r2SCAN+rVV10 run on C₁₄H₁₄CuN₄O₈ in #2 finished: mean Bader atomic volume of copper = 11.4 Å^3, mean Bader atomic volume of carbon = 7.8 Å^3, mean Bader atomic volume of oxygen = 15.8 Å^3, mean Bader atomic volume of nitrogen = 10.6 Å^3, mean Bader atomic volume of hydrogen = 4.9 Å^3
r²SCAN run on ScPd3Zn2 in Cmmm finished: mean Bader atomic volume of scandium = 9.8 Å^3, mean Bader atomic volume of palladium = 18.4 Å^3, mean Bader atomic volume of zinc = 12.6 Å^3
r²SCAN run on Ag₄AuO₄ in #87 finished: mean Bader atomic volume of silver = 16.2 Å^3, mean Bader atomic volume of gold = 15.4 Å^3, mean Bader atomic volume of oxygen = 10.7 Å^3
r2SCAN+rVV10 run on Zn2P2S6 in P-1 finished: mean Bader atomic volume of zinc = 12.8 Å^3, mean Bader atomic volume of phosphorus = 10.9 Å^3, mean Bader atomic volume of sulfur = 27.1 Å^3
r2SCAN+U run on Fe2(SeO4)3 in R-3 finished: mean Bader atomic volume of iron = 7.5 Å^3, mean Bader atomic volume of selenium = 8.1 Å^3, mean Bader atomic volume of oxygen = 16.0 Å^3
r²SCAN run on Y₂VIr₄Si₃ in #115 finished: mean Bader atomic volume of yttrium = 14.4 Å^3, mean Bader atomic volume of vanadium = 10.4 Å^3, mean Bader atomic volume of iridium = 23.7 Å^3, mean Bader atomic volume of silicon = 11.2 Å^3
r2SCAN+rVV10 run on RbReO₂F₄ in #113 finished: mean Bader atomic volume of rubidium = 26.8 Å^3, mean Bader atomic volume of rhenium = 8.8 Å^3, mean Bader atomic volume of oxygen = 18.7 Å^3, mean Bader atomic volume of fluorine = 16.3 Å^3
r²SCAN run on NaAg(NO₂)₂ in #43 finished: mean Bader atomic volume of sodium = 8.6 Å^3, mean Bader atomic volume of silver = 20.9 Å^3, mean Bader atomic volume of nitrogen = 10.3 Å^3, mean Bader atomic volume of oxygen = 14.9 Å^3